Calculated properties

crystal & space group & functional & mean distance from Ag to its 2 nearest neighbours [Å] \\
\hline
strontium silver oxide (SrAgO2) & C2/m & r2SCAN & 2.071 \\